First-principles data

transition-state theory on optB88-vdW//r2SCAN+rVV10 predicts that HfCl4 adsorbed on a full inhibitor layer of acetylacetone (enol) (bound by Hacac → C5H7O2* + ½ H2; 2.7 per nm²) on bare Cu(111) (1.48 nm² cell) (remark: not checked against measurements; the inhibitors move aside, over an unknown barrier; with estimated vibrations) has an Arrhenius parameter E_a of molecular desorption at 250 °C of 1.79 eV, a log10[k_des,mol (s⁻¹)] at 150 °C of -4.5, a log10[k_des,mol (s⁻¹)] at 250 °C of -0.4 and a log10[k_des,mol (s⁻¹)] at 350 °C of 2.3. HSE06 predicts that N on O's site in amorphous In-Zn oxide (In:Zn = 2:1) (at an O site originally bonded to Zn at 2.09 Å, In at 2.15 Å, In at 2.17 Å, In at 2.21 Å) (remark: a learned potential made the glass; not checked against measurements, and a related check on crystals missed; a single hole may be bound too weakly; one site in one model) has a (0/+) thermodynamic transition level below the conduction band edge of 0.01 eV, a (-/0) thermodynamic transition level below the conduction band edge of 0.39 eV, a (0/+) thermodynamic transition level above the valence band edge of 1.80 eV and a (-/0) thermodynamic transition level above the valence band edge of 1.43 eV. CCSD(T)//ωB97X-D3(BJ) gives gaseous Si(allyl)F3 (name: (allyl)trifluorosilane) (remark: not checked against measurements; the ion is at best metastable) an EA (adiabatic) of -0.83 eV and a vertical detachment energy (VDE) of the anion of 2.52 eV. rev-vdW-DF2//r2SCAN+rVV10 predicts that the reaction Hf* + 4 F* + 2 HBr(g) → Hf vacancy + HfF2Br2(g) + 2 HF(g) at a top Hf atom (originally bonded to 6 F) on HfF4(100) (1.52 nm² cell) (remark: r2SCAN+rVV10 missed its lab check on which materials etch) has a ΔE_overall per atom removed of 3.13 eV. optB88-vdW//rev-vdW-DF2 gives the reaction Al(dmap)* → Al* + dmap* on Al/Ni-terminated NiAl(110) (dmap: 1-dimethylamino-2-propoxide) (remark: the same calculation in rev-vdW-DF2 missed its lab check; DFT didn't follow the whole path) a forward activation barrier from the adsorbed reactant of 1.71 eV. r²SCAN gives an O atom (bonded to 3 Ga; 3.15 Å from the defect) at an O vacancy (charge 0; the missing O was bonded to 3 Ga; nearest metals Ga at 1.4 Å, Ga at 1.5 Å, Ga at 2.1 Å, Ga at 3.2 Å and Ga at 3.3 Å) in amorphous gallium-zinc oxide (5:1 Ga:Zn) (remark: such values missed their lab check; a learned potential made the glass) a C_Q(¹⁷O) of 4.68 MHz and an EFG asymmetry parameter η of 0.79. HSE06 on r2SCAN geometries gives InGaZnO4 (R3m) with Ta on 11.1% of the In sites (1.4×10²¹ cm⁻³) (crystal with Ga and Zn in separate layers, periodic array of neutral dopants, at the undoped r2SCAN lattice, no spin-orbit coupling) (remark: not checked against measurements) an unfolded spectral weight at the Fermi wave vector k_F of 64 %, a projection of the band onto Ta atoms at the Fermi surface of 18 % and a Fermi-surface band character from the original atom on the dopant site, before substitution of 1.9 %. ωB97M-V without VV10//ωB97X-D3(BJ) predicts that gaseous Si(NH2) (name: amidosilicon) has a μ_tot of 1.94 D. RPBE//rev-vdW-DF2 gives the reaction H2* → 2 H* on Mo(321) precovered with 13.5 H per nm² (1.11 nm² cell) a forward activation barrier from the adsorbed reactant of 0.09 eV, a reverse barrier referenced to the products adsorbed separately of 0.68 eV, a transition-state energy relative to the gas-phase reactant of 0.14 eV and an E_TS(covered) − E_TS(clean), both relative to the gas phase of 0.38 eV. r2SCAN+rVV10 predicts that S-covered Ni(111) at a coverage of 9.6 S atoms/nm², starting from the clean surface (A = 0.62 nm² per surface cell) (remark: a rebuilt layer, which a real surface needn't reach; its electronic state is in doubt) has a mean Bader charge before the modification, lifted surface Ni bonded to 3 S of the added atoms of -0.04 e, a Bader charge after modification (mean), lifted surface Ni bonded to 3 added S of 0.43 e, an initial (pre-modification) average length of the surviving Ni–Ni back bonds of a lifted surface Ni that gains 3 S from the added atoms of 2.450 Å and a mean interatomic distance r(Ni–Ni) in the intact back bonds once the surface is modified, for a lifted surface Ni with 3 added S attached of 2.546 Å. HSE06 + Boltzmann transport with a constant mean free path gives K4P3 (Cmcm) (r2SCAN-relaxed structure, a < b < c) (remark: not checked against measurements; without dispersion, so weakly bound layers or chains may lie too far apart) a transverse orbital magnetoresistance Δρ/ρ at Bλ = 100 T nm (averaged over three axes) of 0.37 %, a transverse orbital magnetoresistance Δρ/ρ at Bλ = 1000 T nm (averaged over three axes) of 32 %, an orbital contribution to the longitudinal magnetoresistance at Bλ = 100 T nm, averaged over x, y and z of 0.14 % and an orbital contribution to the longitudinal magnetoresistance at Bλ = 1000 T nm, averaged over x, y and z of 7.2 %. r2SCAN with HSE06 band edges predicts that interstitial W in monoclinic HfO2 (P21/c) (remark: a lower state may be missing; spin-orbit coupling matters here, and is left out; less sure for a partly filled d or f shell; the host's gap may be too narrow) has a (+/2+) thermodynamic transition level above the valence band edge of 3.74 eV, a (+/2+) thermodynamic transition level below the conduction band edge of 1.95 eV, a (0/+) thermodynamic transition level above the valence band edge of 4.32 eV and a (0/+) thermodynamic transition level below the conduction band edge of 1.37 eV. r²SCAN predicts that an extra Ir atom in amorphous HfO2 (charge +1, mean over cells) (remark: a learned potential made the glass) has a q_Bader(Ir) at the starting point of migration of 0.49 e, a total magnetic moment in the initial state of migration of 0 μB, a minimum Ir–neighbour separation at the beginning of the migration path of 2.02 Å and a strain energy of the glass in the initial state of migration of 1.62 eV. ωB97X-D3(BJ) predicts that the transition state of the gas-phase reaction Hf(CH3)2Cp2 + Si(OH)(CH3)(OSiH3)2 → Hf(OSi(CH3)(OSiH3)2)(CH3)Cp2 + CH4 (singlet path; second reactant: a molecular model of a silanol beside a methyl; surface modeled: a low-k organosilicate) has an imaginary frequency magnitude of 363 cm^-1, a r(Hf–H) for the extra bond linking the two reactants of 2.23 Å, a bond order (Mayer) of the additional Hf···H bonding interaction between the reactants of 0.14 and a net charge of the first reactant fragment from Hirshfeld population analysis of 0.04 e. LAK ΔSCF on r2SCAN geometries predicts that a Zn atom (neighbours O at 1.87, 1.94, 2.01 and 2.14 Å; nearest metal Ga at 2.90 Å) in InGaZnO4 (amorphous, low density, 5.53 g/cm³) (non-defective cell, melt-quench realization 6) (remark: not checked against measurements; a learned potential made the glass) has a Zn 2p core-level binding energy shift relative to the Zn average in the defect-free film of 0.35 eV. r2SCAN + Boltzmann transport with a constant mean free path predicts that YPdPb (P-62m) (crystal structure from r2SCAN) (remark: this method missed its lab check; so anisotropic that a polycrystal's value can lie far from the mean) has an apparent carrier concentration from the magnitude of the mean Hall coefficient at 295 K of 0.707 ×10²² cm⁻³ and a Hall mobility per nm of mean free path at 295 K of 3.35 cm2/V·s. r2SCAN+rVV10//rev-vdW-DF2 gives the sublimation 1/2 Zn2(C5H11N2)4(s) → ZnC10H22N4(g) (C5H11N2 has SMILES C=C(C)[N-]N(C)C) (molecular lattice, space group P21, primitive-cell Z = 2) (remark: the same calculation in rev-vdW-DF2 missed its lab check on differences between like compounds) a sublimation energy at 0 K without ZPE of 162.6 kJ/mol and an estimated sublimation enthalpy ΔH_sub at 298 K (static ΔE_sub − 2RT) of 157.7 kJ/mol. transition-state theory on r2SCAN+rVV10 gives the reaction MoOCl4 → MoOCl2* + Cl* + Cl* (in which further bonds part too, opening one of the surface's Si-O bonds) on dried amorphous SiO2, with strained, exposed Si and 1.4 free OH per nm² (1.45 nm² cell, gas at 10 Pa) (remark: this method missed its lab check on sticking probabilities; a lower path may exist; one patch of a glass that a learned potential made; other bonds change too; the slab has a lower form; with estimated vibrations) a base-10 logarithm of the per-site net rate in s⁻¹ at 150 °C, assuming no competing reactions of 4.2, a base-10 logarithm of the per-site net rate in s⁻¹ at 250 °C, assuming no competing reactions of 4.2, a base-10 logarithm of the per-site net rate in s⁻¹ at 350 °C, assuming no competing reactions of 4.1 and a base-10 logarithm of the per-site net rate in s⁻¹ at 450 °C, assuming no competing reactions of 3.9. ωB97M-V/SMD//B3LYP-D4 with 12 explicit outer waters predicts that the aqueous ligand substitution [Sb(OH)3] + H⁺ + Cl⁻ → [SbCl(OH)2] + H2O (remark: not checked against measurements, and ωB97M-V/SMD's mean absolute error on binding constants is 1.8 log units) has a log K at 25 °C of -0.2 and a standard molar Gibbs energy of reaction at 25 °C of 1.0 kJ/mol. LDA gives polar orthorhombic (Pca21) HfO2 with Si on 6.25% of the cation sites ((111)-oriented film at 0% biaxial strain, single Hf30Si2O64 special quasirandom structure, lowest unconstrained polarization-switching path found for 32 formula units) (remark: not checked against measurements) a polarization switching barrier of 29.2 meV per formula unit. r2SCAN+rVV10//rev-vdW-DF2 predicts that the reaction of W(C6H6)2(g) with Si2H6(g) to give WSi2(s), 6 C2H2(g) and 3 H2(g) (remark: this method missed its lab check, putting depositions too far uphill) has a reaction energy (electronic) of 10.84 eV, a Gibbs reaction energy at 200 °C, all gases at 1 bar each of 5.11 eV, a Gibbs reaction energy at 300 °C, all gases at 1 bar each of 4.04 eV and a Gibbs reaction energy at 400 °C, all gases at 1 bar each of 2.97 eV. r2SCAN ΔSCF on r2SCAN+rVV10 geometries gives a C atom (in C6H15O3Si; bonded to 2 H, O and C; one of 3 alike) of the adsorbed product of the step N-H* + Si(OEt)4 → N-Si(OEt)3* + EtOH on β-Si3N4(0001) surface with 6.0 NH2 and 6.0 NH groups per nm² (surface coverage 0.67 nm⁻²) (remark: its lab check passed, but had no case like this; the product may have lower forms) a C 1s core-electron binding energy (CEBE) from the adsorbate-free substrate's vacuum level on a scale anchored to one measured line of 290.93 eV. RPBE//r2SCAN+rVV10 gives the reaction PH2* → PH* + H* (decomposition of an adsorbed fragment; the group's H moves to a surface Si atom that is two bonds from its site, and its P atom bonds to a surface Si atom that is two bonds from its site) at the two atoms of one dimer (Si-PH2 and Si-H) on otherwise clean Si(001)-2×1 with an in-plane strain of −3.0% (lateral cell area of 2.22 nm²) (remark: not checked against measurements; a bare dimer is flat rather than buckled in some state) an E_rxn of -0.06 eV and a reaction energy into the product at the optimal site identified of -0.57 eV. B3LYP-D4/C-PCM predicts that the intermediate in the aqueous cleavage of the Si-N bond of Si(NHSiH3)3-NH2 (a cluster model of silicon nitride) by HF with acetic acid (3 further explicit waters, etchant at 1 mol/L, its parts already together, associative path; at this point: adduct) has a Si(central)–N(leaving) bond length of 1.972 Å, a Si–F distance to the incoming group of 1.745 Å and an angle between the newly formed bond and the leaving-group bond of 179 °.